## rutile (TiO2), Gd(Ti) defect
DD-RSH-CAM results
remark: this method missed its lab check; 4f levels left out
(1+/1-) defect level above the top of the valence band: 1.06 eV
(1+/1-) defect level below the bottom of the conduction band: 3.01 eV

## amorphous In-Ga-Zn oxide (In:Ga:Zn = 4:2:3), O atom (neighbours Ga at 1.90 Å (which has 4 O), Ga at 1.99 Å (4 O), In at 2.19 Å (5 O), In at 2.54 Å (5 O); 2.11 Å from the defect) at an O vacancy (charge +2; the missing O was bonded to 3 In; nearest metals In at 2.3 Å, In at 2.4 Å, In at 2.7 Å, Ga at 3.0 Å and Zn at 3.1 Å)
r2SCAN meta-GGA results
remark: not checked against measurements; a learned potential made the glass; includes a lasting rearrangement of the glass; without the cell's charged background, about 0.2 eV higher per unit of positive charge; with the core hole its sign may differ
O 1s BE shift (initial state only) vs. mean O BE of the defect-free film: 0.69 eV
initial-state O 1s core-level binding energy shift relative to the same atom in the defect-free structure: 0.80 eV

## freestanding (-101)-oriented monoclinic HfO2 (P21/c) thin film with a thickness of 16 cation layers, bare
PBEsol on r2SCAN+rVV10 geometries results
remark: not checked against measurements
surface formation energy (mean of both faces): 1.49 J m-2
energy with respect to the bulk monoclinic (P21/c) phase: 202.1 meV per cation
magnitude of the vacuum-level step across the film: 0.00 eV

## bare wurtzite ZnO(10-10), ordered monolayer of the thiol C18H38S (R-SH → RS* + H*, R = octadecyl, H* on a surface anion), 4.47 molecules per nm², 3 per cell
rev-vdW-DF2 results
remark: this kind of calculation missed its lab check
film thickness from the topmost atom of the uncoated substrate to the topmost atom of the monolayer, ignoring hydrogen: 19.7 Å

## surface reaction cyclo[CH(CH3)CH2CH2CH2CH2CH2](ads) → cyclo[C(CH3)CH2CH2CH2CH2CH2](ads) + H(ads) on Mo(110)
r2SCAN+rVV10//rev-vdW-DF2 results
remark: the same calculation in rev-vdW-DF2 missed its lab check
activation barrier relative to the adsorbed reactant: 0.94 eV
apparent activation energy relative to the gas-phase reactant: 0.06 eV

## unsupported MgO(100) film (NaCl structure, Fm-3m, 8 cation layers), 2×2 cell, with 2 NH3 taken up on each face per 35 Å² cell
one-shot HSE06 on r2SCAN+rVV10 orbitals and geometries results
remark: not checked against measurements; sensitive to the arrangement of H
shift in bulk-based ionization potential from the bare-slab value (averaged over both surfaces): -1.90 eV

## non-crystalline HfSiO4, one H2O molecule, at one cell's bottleneck, in a ring of 7 Si and 7 O atoms, centred 2.25 Å from the nearest atom of the undisturbed glass, closest contact H to O 2.01 Å
transition-state theory on r2SCAN+rVV10 results
remark: not checked against measurements; a learned potential made the glass; may hold only below about 10^-9 Pa; for the intact gas, which may also react with the glass; one of the path's saddles is unconfirmed, so the barrier may be too low; a lower path may be missing; uncertain by an order of magnitude or more; a real film may be far more permeable
log10 of that cell's dilute-gas permeability in mol/(m s Pa) at 25 °C: -16.5

## low-density a-InGaZnO4 model with ρ = 4.75 g·cm⁻³, Ga atom (bonded to 4 O; 3.60 Å from the defect) at interstitial H (charge -1; as H on metal; nearest metals Ga at 1.6 Å, In at 2.3 Å, Zn at 2.7 Å, Ga at 3.0 Å and Ga at 3.0 Å)
r2SCAN meta-GGA results
remark: not checked against measurements; a learned potential made the glass; usually not the lowest form at this charge; includes a lasting rearrangement of the glass; without the cell's charged background, about 0.2 eV higher per unit of positive charge; with the core hole its sign may differ
Ga 1s BE shift (initial state only) vs. mean Ga BE of the defect-free film: -0.26 eV
initial-state Ga 1s core-level binding energy shift relative to the same atom in the defect-free structure: -0.12 eV

## zinc-blende GaAs (F-43m), O on As's site, charge 0, spin 1/2, about C3v symmetry, nucleus: As with 4 Ga at 2.44 to 2.46 Å, 2.46 Å from the atom with the most spin, mean of 3 alike
HSE06 hybrid DFT results
remark: this charge is never the stable one; the isotropic part lacks core polarization; in a test radical the isotropic part was over 25% off the all-electron value
isotropic hyperfine coupling to arsenic-75: 87.7 MHz
⁷⁵As anisotropic hyperfine constant b (A∥ = a + 2b): 14.9 MHz

## gas-phase dissociative electron attachment e⁻ + PhCF3 → Ph⁻ + CF3, parent molecule: trifluoromethylbenzene
ωB97M-V//ωB97X-D3(BJ) results
remark: not checked against measurements
thermochemical threshold at 0 K: 3.68 eV

## Ir(CH3C(O)CHC(CH2)O)(acac) adsorbed on Al/Ir-terminated IrAl(110), acac: acetylacetonate
rev-vdW-DF2 results
d_min(Ir_ads-Ir_surf): 2.60 Å
d_min(Ir–Al), adsorbate Ir to surface Al: 2.83 Å
d_min(C–Ir), adsorbate C to surface Ir: 2.19 Å
d_min(C–Al), adsorbate C to surface Al: 2.43 Å
d_min(O–Al), adsorbate O to surface Al: 1.86 Å
maximum C-C bond length within the adsorbate: 1.51 Å

## gaseous Sb(vinyl), name: vinylantimony
r2SCAN-D4//ωB97X-D3(BJ) results
remark: not checked against measurements
ionisation energy (vertical): 7.95 eV
adiabatic IE: 7.94 eV
EA (vertical): 1.12 eV
adiabatic electron affinity Eea: 1.19 eV
first VDE of the corresponding monoanion: 1.18 eV

## gaseous TiI3⁻, anion of: titanium triiodide
ωB97M-V//ωB97X-D3(BJ) results
lowest-energy spin multiplicity: 3

## an isolated pair of neutral N and Se atoms, lowest electronic state found, relative to the separate atoms
scalar-relativistic r2SCAN results
remark: not checked against measurements
pair potential V(r) at r = 0.4 Å: 954.8 eV
pair potential V(r) at r = 0.45 Å: 682.9 eV
pair potential V(r) at r = 0.5 Å: 500.6 eV
pair potential V(r) at r = 0.6 Å: 286.5 eV
pair potential V(r) at r = 0.7 Å: 173.8 eV
pair potential V(r) at r = 0.8 Å: 106.4 eV

## the gas-phase dissociation Mo(NtBu)(NMe2)⁺ → Mo(NtBu) + NMe2⁺
ωB97M-V//ωB97X-D3(BJ) results
remark: not checked against measurements; a ground state's spin is unsure; the ion is taken intact, though it has a lower isomer
dissociation energy at 0 K: 5.97 eV

## amorphous In-Ga oxide (In:Ga = 1:1), O atom (bonded to 2 In and 1 Ga; 2.55 Å from the defect) at an O vacancy holding one H (charge +1; as H on metal; the missing O was bonded to 3 In and 1 Ga; nearest metals Ga at 1.9 Å, In at 2.2 Å, In at 2.5 Å, In at 2.8 Å and In at 3.2 Å)
LAK on r2SCAN geometries results
remark: such values missed their lab check; a learned potential made the glass
¹⁷O quadrupole coupling constant (C_Q): 4.84 MHz